crystal  symmetry  system  functional  remark  result
F atom transfer from adsorbed SiF3 to the Si-terminated CoSi2(111) surface, leaving SiF2*  -  -  rev-vdW-DF2  -  length of the breaking F-Si bond in the transition state 2.44 Å; magnitude of the imaginary frequency at the transition state in the rigid-slab approximation 96 cm-1; transition-state net Bader charge of the adsorbate -0.62 e; ZPE correction to Ea,fwd -0.03 eV
gaseous MoCl4(PMe3)2⁺  -  cation of: tetrachlorobis(trimethylphosphine)molybdenum  ωB97M-V//ωB97X-D3(BJ)  -  lowest-energy spin multiplicity 2
decomposition of the OH adsorbate to H and O adatoms on copper (111)  -  -  RPBE//rev-vdW-DF2  not checked against measurements  reaction energy with each species adsorbed separately 0.58 eV
a free-standing (001) film of 6 cation layers cut from tetragonal (P42/nmc) Hf0.5Zr0.5O2  -  indexed on a 3.6 × 3.6 × 5.2 Å cell, Hf and Zr in alternate planes, with 1 × (O added as a peroxide) on each face per 26 Å² cell  r2SCAN+rVV10  not checked against measurements  mean interplanar spacing of cation planes 1 and 2 over both film surfaces, indexed from each surface inwards 2.601 Å; mean interplanar spacing of cation planes 2 and 3 over both film surfaces, indexed from each surface inwards 2.604 Å; mean interplanar spacing of cation planes 3 and 4 over both film surfaces, indexed from each surface inwards 2.601 Å
gaseous BMe(NMe2)  -  name: (dimethylamido)(methyl)boron  B2GP-PLYP-D3(BJ)//ωB97X-D3(BJ)  not checked against measurements  vertical IE 6.93 eV; adiabatic ionization energy 5.60 eV
the reaction cyclo[CH(SiI3)CHCHCHCH]* → cyclo[CH(SiI2)CHCHCHCH]* + I* on Si-terminated hexagonal MoSi2(10-11)  -  -  RPBE//rev-vdW-DF2  -  activation barrier relative to the adsorbed reactant 0.66 eV; apparent activation energy relative to the gas-phase reactant 0.57 eV
adsorbed Zn cluster of size n = 5 on Si(111) whose top Si atoms each carry one H  -  no chemical reaction with the support  rev-vdW-DF2  the same calculation in r2SCAN+rVV10 missed its lab check; the flat form isn't level  energy of the heaped or upright form less the flat-lying form -0.11 eV
gaseous ZrCp(NH2)2  -  name: diamido(cyclopentadienyl)zirconium  r2SCAN-D4//ωB97X-D3(BJ)  not checked against measurements  vertical IE 5.66 eV; adiabatic ionization energy 5.60 eV
a-In-Zn-O (cation ratio In:Zn = 5:1)  -  Zn atom (bonded to 4 O; 2.80 Å from the defect) at interstitial H (charge -1; as H on metal; nearest metals In at 1.9 Å, In at 1.9 Å, Zn at 2.8 Å, Zn at 2.9 Å and In at 3.1 Å)  r2SCAN  such values missed their lab check; a learned potential made the glass; usually not the lowest form at this charge; includes a lasting rearrangement of the glass  nuclear quadrupole coupling constant C_Q of ⁶⁷Zn 18.0 MHz; quadrupolar asymmetry 0.27
aqueous conversion of [In(C3H7NO2)(OH)(H2O)4]²⁺ (octahedral, singlet, ligand bound by 1 carboxyl O, protonated at amine N) to [In(C3H6NO2)(H2O)4]²⁺ (octahedral, singlet, ligand bound by 1 amine N and 1 carboxyl O)  -  balanced by liquid water; ligand, in any protonation state: β-alaninate  ωB97M-V/SMD//B3LYP-D4 with 12 explicit outer waters and a learned potential's vibrations  not checked against measurements; unsure by about 10 kJ/mol  ΔG° at 25 °C 4.0 kJ mol⁻¹
clean Si(001)-2×1 at an in-plane strain of +1.5%  -  reaction P (adatom) + Si (top layer) → P (top layer) + Si (adatom) (an adatom's exchange into the top layer), 2.44 nm² surface cell  rev-vdW-DF2//r2SCAN+rVV10  not checked against measurements; a bare dimer is flat rather than buckled in some state; on this stretched face a flat dimer may be lower  reaction energy (ΔE_rxn) 0.56 eV; reaction energy to the product, at the best site found 0.07 eV
bcc W Σ5 (310)[001] symmetrical tilt grain boundary with F impurity  -  solute coverage of one atom per 0.79 nm²  r2SCAN  only its sign was checked against measurements  free-surface minus interface segregation energy per solute atom (Rice-Wang, negative = embrittling), with the solute at its as-cleaved surface site -4.06 eV; change in the Griffith work of interfacial separation due to the solute (solute left at the site where cleavage finds it) -0.82 J/m²
anatase TiO2  -  Ru incorporated on the Ti sublattice (RuTi), Δμi = 0 for all elements, relative to the elemental phases  r2SCAN with HSE06 band edges  not checked against measurements  E_form (EF at midgap) 6.84 eV; thermodynamically stable charge state at EF = E_VBM + Eg/2 1 e
AlN  -  Ce incorporated on the Al sublattice (CeAl)  DD-RSH-CAM  not checked against measurements  photoluminescence linewidth at 300 K for recombination of a valence-band hole with the defect in charge state 0 0.67 eV
a-In-Ga-O (cation ratio In:Ga = 1:1)  -  Ga atom (neighbours O at 1.87, 1.88 and 1.91 Å; nearest metal Ga at 3.19 Å; 1.82 Å from the defect) with the most spin in its sphere at an O vacancy (charge +1; the missing O was bonded to 3 In and 1 Ga; nearest metals Ga at 1.8 Å, In at 2.3 Å, In at 2.6 Å, In at 2.7 Å and Ga at 3.6 Å)  HSE06 on r2SCAN geometries  not checked against measurements; a learned potential made the glass; this method's Ga and In couplings were 30 to 70% too small in two measured radicals; the isotropic part lacks core polarization; this form is never the stable one in HSE06  isotropic hyperfine coupling a_iso of gallium-69 2398 MHz; smallest-magnitude principal value of the ⁶⁹Ga hyperfine tensor 2332 MHz; intermediate-magnitude ⁶⁹Ga A-tensor principal component 2334 MHz; principal value of A(⁶⁹Ga) with the largest magnitude 2529 MHz
PCl3 adsorbed on bare NiAl(110)  -  coverage 1.08 per nm², intact  r2SCAN+rVV10  at best metastable, as a reacted form is lower in r2SCAN+rVV10  deformation energy of the surface 0.23 eV; adsorbate deformation energy 0.03 eV; interaction energy of adsorbate and substrate frozen in their adsorbed geometries -1.57 eV; nonlocal dispersion component of E_ads -0.39 eV; zero-point energy change upon adsorption (ΔZPE) 0.02 eV; largest harmonic wavenumber of the adsorbed species 482 cm-1
gaseous Zr(NH2)(NMe2)2  -  name: amidobis(dimethylamido)zirconium  binary-encounter-Bethe (BEB) theory on Hartree-Fock orbitals with an ωB97M-V threshold  not checked against measurements; Hartree-Fock's electronic state may differ from DFT's  electron-impact ionisation rate coefficient for Maxwellian electrons at kT = 2 eV 2.3e-15 m³/s; electron-impact ionisation rate coefficient for Maxwellian electrons at kT = 3 eV 9.7e-15 m³/s; electron-impact ionisation rate coefficient for Maxwellian electrons at kT = 5 eV 4.2e-14 m³/s; electron-impact ionisation rate coefficient for Maxwellian electrons at kT = 10 eV 1.8e-13 m³/s
O vacancy with added H near the interface of orthorhombic Hf0.5Zr0.5O2(100) on amorphous SiO2  -  0.3 Å from interface 1, on the orthorhombic Hf0.5Zr0.5O2 side  r2SCAN  one site in one model; includes a wider rearrangement of the stack; the same calculation in HSE06 missed its lab check  E(+1/-1) − Ev, orthorhombic Hf0.5Zr0.5O2 3.45 eV
baddeleyite (ZrO2)  -  Ca incorporated on the Zr sublattice (CaZr), dopant-favourable growth limit, (Δμ_Ca, Δμ_Zr) = (-5.67, -9.04) eV with respect to the elements  r2SCAN with HSE06 band edges  not checked against measurements  defect formation energy at the valence band maximum (q = 0) 3.22 eV; defect formation energy at the valence band maximum (q = -2) 5.56 eV; E_form (EF at midgap) 0.35 eV
GaN  -  Ru incorporated on the Ga sublattice (RuGa), charge +1, atom: N with 1 Ru at 1.95 Å and 3 Ga at 1.98 to 1.99 Å, 1.9 Å from the defect  r2SCAN  -  ground-state Bader charge of N -1.40 e; change in N Bader charge relative to the perfect crystal 0.21 e
reaction H2O + SiH(OH)2(GeH3) → Si(OH)3(GeH3) + H2 in aqueous solution  -  undissociated solutes at 1 mol L⁻¹ in pure water, no explicit solvent molecules  ωB97M-V/C-PCM//B3LYP-D4  checked against only a few measurements  ΔG_rxn at 25 °C -98.1 kJ mol⁻¹
outward diffusion of N at the Mo(111) surface  -  1.9 N atoms/nm², from its most stable site 2.15 to 4.3 Å deep to that up to 2.15 Å deep  RPBE + harmonic transition-state theory on rescaled rev-vdW-DF2 geometries and vibrations  -  log₁₀[k(200 °C)/s⁻¹] 1.3; log₁₀[k(300 °C)/s⁻¹] 3.4; log₁₀[k(400 °C)/s⁻¹] 4.8
a-InGaZnO (In:Ga:Zn = 4:1:1)  -  O atom (neighbours Ga at 1.88 Å (which has 4 O), In at 2.22 Å (6 O), Zn at 2.28 Å (5 O), In at 2.35 Å (6 O)), sample 3, generated by quenching, no defect introduced, smeared by 1 eV, energy axis anchored to the peak position measured for ZnO  r2SCAN with half a core hole  not checked against measurements; a learned potential made the glass  O K-edge σ_abs at peak 1 of 3 1.25 Mb; oxygen K-edge photoabsorption cross section at peak 2 of 3 1.14 Mb; O K-edge NEXAFS cross section at the 3rd of 3 maxima 0.60 Mb
single gas-phase pair of neutral S and Cs atoms  -  head-on approach along the lowest potential curve found, at the stated c.m. energy  scalar-relativistic MP2  not checked against measurements  apsis of the collision at 1 eV 2.051 Å; apsis of the collision at 3 eV 1.931 Å; apsis of the collision at 10 eV 1.704 Å; apsis of the collision at 30 eV 1.445 Å; apsis of the collision at 100 eV 1.144 Å; apsis of the collision at 300 eV 0.849 Å
amorphous InGaZnO4 surface with OH at an areal density of 6.9 nm⁻²  -  F atom (no bond to the surface; accepting an H bond from O) of reacted NF3 (split into FNO (with O from the slab, with no bond to the surface), F (on Ga and Zn) and F (on Ga)), coverage 0.86 × 10¹⁴ cm⁻²  r2SCAN on r2SCAN+rVV10 geometries  one small patch, and a learned potential made the glass; the surface is metastable, as it has a lower form; other products may be lower  Bader charge on F in the ground state -0.50 e
ferroelectric NbLiO3  -  Si incorporated on the O sublattice (SiO), Δμi = 0 for all elements, relative to the elemental phases  HSE06  not checked against measurements  defect formation energy at the valence band maximum (q = +4) -9.43 eV; defect formation energy at the valence band maximum (q = +2) -0.82 eV; defect formation energy at the valence band maximum (q = +1) 3.52 eV; defect formation energy at the valence band maximum (q = -1) 12.96 eV; defect formation energy at the valence band maximum (q = -2) 17.95 eV
a-InGaZnO (In:Ga:Zn = 3:1:2)  -  In atom (bonded to 6 O; 3.58 Å from the defect) at an O vacancy holding one H (charge +1; as H on metal; the missing O was bonded to 3 In and 1 Zn; nearest metals Zn at 2.0 Å, In at 2.2 Å, In at 2.5 Å, In at 2.5 Å and In at 3.6 Å)  HSE06 on r2SCAN geometries  such values missed their lab check, which had only other elements; a learned potential made the glass  nuclear quadrupole interaction constant C_Q(¹¹⁵In) 191 MHz
the gas-phase dissociative ionization e⁻ + AlCl2(SMe) → AlCl2 + SMe⁺ + 2 e⁻  -  -  CCSD(T)//ωB97X-D3(BJ)  not checked against measurements  minimum energy thermochemically required for the reaction at 0 K 13.03 eV
Ni3Si  Pm-3m  Ni vacancy  RPBE  the same calculation in r2SCAN missed its lab check on diffusion in compounds; uses lower magnetic states in which it wasn't relaxed  effective energy of formation of the defect at 300 °C, stoichiometric crystal 1.33 eV
the reaction CH3C(C)NC* → CH2C(C)NC* + H* on Co/Si-terminated CoSi(100)  -  -  harmonic transition-state theory on optB88-vdW//rev-vdW-DF2  the same calculation in rev-vdW-DF2 missed its lab check on barriers  log₁₀ of the forward rate constant kf (s⁻¹) at 200 °C 5.7; log₁₀ of the forward rate constant kf (s⁻¹) at 300 °C 6.9; log₁₀ of the forward rate constant kf (s⁻¹) at 400 °C 7.8; log₁₀(k_−1/s⁻¹), reverse step, per site with θ = 1 for each reacting adsorbate, T = 300 °C 9.2
O interstitial in an electrode/dielectric/electrode stack of (010)-oriented monoclinic HfO2 between W(110)  -  at interface 1, 1.7 Å away from the last atomic plane of the electrode, 9.4×10¹³ cm⁻²  HSE06  one site in one model; not checked against measurements  E_f(EF,electrode) relative to molecular O2 -4.79 eV
2H-MoS2 (P63/mmc) with P on 1% of the S sites (3.7×10²⁰ cm⁻³)  -  bulk layered crystal, periodic array of neutral dopants, at the undoped r2SCAN+rVV10 lattice, no spin-orbit coupling  LAK on r2SCAN+rVV10 geometries  the same calculation in HSE06 missed its lab check  calculated dopant-induced band-gap change ΔEg between host-derived band edges -0.038 eV